1. Ru-Al compound RuAl (Pm-3m), isolated 1.04 nm thick (100) slab, 7 atomic layers thick, Al-terminated top and bottom, top side covered with 5.6 ordered O adatoms per nm², current in the [011] direction at 300 K: RPBE on rescaled r²SCAN geometries (remark: not checked against measurements) conductance per unit width in the ballistic limit (Fermi energy shifted by -0.2 eV) 11.6 G₀/nm, conductance per unit width in the ballistic limit (Fermi energy shifted by -0.1 eV) 10.5 G₀/nm, conductance per unit width in the ballistic limit (Fermi energy shifted by +0.1 eV) 8.41 G₀/nm, conductance per unit width in the ballistic limit (Fermi energy shifted by +0.2 eV) 7.63 G₀/nm
2. Rh-Al compound RhAl (Pm-3m), isolated 0.63 nm thick (110) slab, thickness: 3 atomic layers, top-side adsorbate: ordered F at 8 atoms/nm², temperature: 300 K, transport direction: [1-10]: RPBE on rescaled r²SCAN geometries (remark: not checked against measurements) ballistic conductance per unit width G/W 3.00 G₀/nm, Sharvin conductance per unit cross section GSh/A 0.363 ×10¹⁵ S/m², ratio of ballistic conductance per cross-sectional area to that of the bulk 0.865, CRTA conductivity divided by the bulk value at identical τ 0.641, ballistic conductance relative to the clean film along the same crystal direction 0.548
3. CoSi2 (Fm-3m), free-standing 0.71 nm thick (100) film, 5 atomic layers, both faces Si-terminated, with 7.1 N atoms/nm² adsorbed in an ordered layer on the top face, 300 K, current along [011]: r2SCAN meta-GGA (remark: not checked against measurements) conductance per unit width in the ballistic limit (Fermi energy shifted by -0.2 eV) 4.43 G₀/nm, conductance per unit width in the ballistic limit (Fermi energy shifted by -0.1 eV) 4.27 G₀/nm, conductance per unit width in the ballistic limit (Fermi energy shifted by +0.1 eV) 4.44 G₀/nm, conductance per unit width in the ballistic limit (Fermi energy shifted by +0.2 eV) 4.62 G₀/nm
4. Mo (Im-3m), isolated 4.01 nm thick (110) slab, at 300 K, for charge transport in the [1-1-1] direction in a slab of 18 atomic planes: RPBE on rescaled r²SCAN geometries (remark: not checked against measurements) conductance per unit width in the ballistic limit (Fermi energy shifted by -0.2 eV) 59.7 G₀/nm, conductance per unit width in the ballistic limit (Fermi energy shifted by -0.1 eV) 61.4 G₀/nm, conductance per unit width in the ballistic limit (Fermi energy shifted by +0.1 eV) 67.9 G₀/nm, conductance per unit width in the ballistic limit (Fermi energy shifted by +0.2 eV) 74.3 G₀/nm